{"formula": "FeBi2HfO6", "sg": "P21/c", "xc": "r²SCAN", "largest spin moment on one atom [μB]": 3.537}
{"formula": "fergusonite lanthanum niobate", "case": "Mo_{La} defect, 1 in 4", "xc": "GGA-PBEsol", "remark": "doubtful: differences from other cells or methods may come from unequal k-meshes, smearings or other settings", "largest spin moment on one atom [μB]": 1.774}
{"formula": "KRuO3", "sg": "P21/c", "xc": "N12-SX", "largest spin moment on one atom [μB]": 0.634}
{"formula": "Rb2AgFeF6", "sg": "Fm-3m", "case": "Hg_{Ag} defect, 1 in 4", "xc": "revTPSS", "remark": "not the ground state", "largest spin moment on one atom [μB]": 4.127}
{"formula": "Eu2PI(11-20) surface", "sg": "R-3m", "case": "6.4 Å film", "xc": "HSE06", "largest spin moment on one atom [μB]": 6.933}
{"formula": "Cs2K2OsO4(010) surface", "sg": "C2/m", "case": "12.8 Å film", "xc": "r²SCAN", "largest spin moment on one atom [μB]": 0.943}
{"formula": "YFeF6(001) surface", "sg": "Fm-3m", "case": "4.1 Å film", "xc": "HISS", "largest spin moment on one atom [μB]": 4.201}
{"formula": "copper germanate(010) surface", "sg": "P21/c", "case": "6.8 Å film", "xc": "HISS", "largest spin moment on one atom [μB]": 0.765}
{"formula": "Fe2Pt2Pd5", "sg": "C2/m", "case": "(010) surface, 3.8 Å film", "xc": "GGA-PBEsol", "remark": "doubtful: the result may have an error that comes from the set-up or the analysis", "largest spin moment on one atom [μB]": 3.286}
{"formula": "V3PO7(11-20) surface", "sg": "R3m", "case": "12.0 Å film", "xc": "HSE06", "largest spin moment on one atom [μB]": 1.649}
{"formula": "TiCo2Al2", "sg": "I4/mmm", "xc": "WC", "largest spin moment on one atom [μB]": 1.285}
{"formula": "CoCNO2H5Cl2", "sg": "C2/c", "xc": "rMGGAC", "largest spin moment on one atom [μB]": 2.726}